PET-OMat-S (machine-learned potential) run on Al4In2N5P in P3m1, at the lattice parameters of Ga2Al4N5P finished: lowest zone-centre optic mode frequency (negative when imaginary) = 27.80 cm⁻¹
DFT-PBEsol run on AlN in P63/mmc finished: lowest zone-centre optic mode frequency (negative when imaginary) = 198.3 cm⁻¹
DFT-PBEsol run on LuCoIrGe2 in I-4m2, +1.5% biaxial strain in the (001) plane finished: lowest zone-centre optic mode frequency (negative when imaginary) = 86.59 cm⁻¹
DFT-PBEsol run on Rb2LiRhBr6 in P-3m1, +1% uniaxial strain along [11-20] finished: lowest zone-centre optic mode frequency (negative when imaginary) = 23.79 cm⁻¹, orientationally averaged electronic relative permittivity ε_r,∞ = 3.760, directionally averaged long-wavelength refractive index = 1.939
PET-OMAD-S (machine-learned potential) run on AsBi3Ge2Zn2 in C2, at the lattice parameters of Zn2Sn2Bi3As finished: lowest zone-centre optic mode frequency (negative when imaginary) = 37.81 cm⁻¹
DFT (LDA) run on ScSn in Cmcm finished: lowest zone-centre optic mode frequency (negative when imaginary) = 72.46 cm⁻¹
SevenNet-0 (machine-learned potential) run on Cu2Ga2ScY in P-3m1 finished: lowest zone-centre optic mode frequency (negative when imaginary) = 66.31 cm⁻¹
DFT-r2SCAN run on Al2Au2S3Se in C2, at the lattice parameters of Ag2Al2S3Se finished: lowest zone-centre optic mode frequency (negative when imaginary) = 35.75 cm⁻¹, orientationally averaged electronic relative permittivity ε_r,∞ = 6.438, directionally averaged long-wavelength refractive index = 2.537
DFT-PBEsol run on MoNb3W4 in P4/mmm finished: lowest zone-centre optic mode frequency (negative when imaginary) = 64.57 cm⁻¹, e-ph resistivity at 300 K (I ∥ ab) = 3.940 μΩ·cm, c-axis electron-phonon resistivity at 300 K = 5.125 μΩ·cm, electron-phonon coupling strength λ = 0.226, electron MFP at 300 K = 19.78 nm
DFT-PBEsol run on Ni2Si2Y in I4/mmm finished: lowest zone-centre optic mode frequency (negative when imaginary) = 140.6 cm⁻¹
DFT-r2SCAN run on Cu2In2Se5Zn in Cm finished: lowest zone-centre optic mode frequency (negative when imaginary) = 42.45 cm⁻¹
DFT-PBEsol run on Sn3GeSi in R3m, +3.6% shear strain between [1-100] and [0001] finished: lowest zone-centre optic mode frequency (negative when imaginary) = 27.89 cm⁻¹
DFT-PBEsol run on Au2LiNaPb2Te4 in P2, under uniaxial strain of -2% in the [100] direction finished: lowest zone-centre optic mode frequency (negative when imaginary) = 26.72 cm⁻¹
DFT-PBEsol run on AlB3N4 in P-4m2, at 6 GPa finished: lowest zone-centre optic mode frequency (negative when imaginary) = 278.3 cm⁻¹, Tr(κ_L)/3 at 300 K = 255.9 W/(m K), κ_L (⊥ c, 300 K) = 302.0 W/(m K), lattice thermal conductivity parallel to c (300 K) = 163.8 W/(m K), directionally averaged lattice thermal conductivity at 300 K without isotope scattering = 284.6 W/(m K)
DFT-PBEsol run on ordered CdSe0.6Te0.4 in R3m finished: lowest zone-centre optic mode frequency (negative when imaginary) = 20.83 cm⁻¹, Tr(κ_L)/3 at 300 K = 4.019 W/(m K), κ_L (⊥ c, 300 K) = 4.234 W/(m K), directionally averaged lattice thermal conductivity at 300 K without isotope scattering = 4.068 W/(m K)
DFT (LDA) run on ZnBiI in Cmcm, +0.8% uniaxial strain along [001] finished: lowest zone-centre optic mode frequency (negative when imaginary) = 10.78 cm⁻¹